Y2MnFe3Al4C2 [Fmmm] by AM05 (remark: doubtful: it includes the strain energy of another functional's geometry) => ΔE$_{mix}$ vs. P4/mmm YMn$_{2}$Al$_{2}$C and P4/mmm YFe$_{2}$Al$_{2}$C 1.359 meV per atom